Formula	Symmetry	Case	Theory	Remark	Result
Bi3Sr2	Pnna	-	r²SCAN	-	heat of formation -0.84 eV atom⁻¹
NbCoSi	P4/nmm	(001) surface, 6.2 Å film	TM	-	surface formation energy 2.81 J m-2
CsRbLi2Br4	Imm2	-	PET-OMAD-S (machine-learned potential)	-	heat of formation -1.76 eV atom⁻¹
α-cristobalite germania	P4_12_12	point defect Fe(Ge), 1 out of 8	TM	-	total spin moment ms of the cell 4 Bohr magnetons; maximum atom-resolved spin moment 3.074 Bohr magnetons
SnW2TaS8	Cm	two-dimensional (2D) nanosheet, 2-layer slab	HSE06+D3(BJ)	-	calculated energy band gap 0.00 eV
TaWS3Se	Cm	sheet, 3 layers	rMS-RPBEl	doubtful	WF 5.75 eV
Nb2Ni7	C2/m	(001) surface, 17.6 Å film	HSE	doubtful: it includes the strain energy of another functional's geometry	surface formation energy 2.45 J m-2
PdTa2	Fmmm	-	HSE	-	near-Fermi-level density of states (DOS, window half-width ≈ 0.4 eV) 0.648 states/eV per atom